Calculated properties

crystal  space group  system  method  ionization energy [eV]
ZnBaS2 (101) surface  Pnma  top layer Zn, then Ba, from the bulk band edges  r²SCAN+rVV10  4.93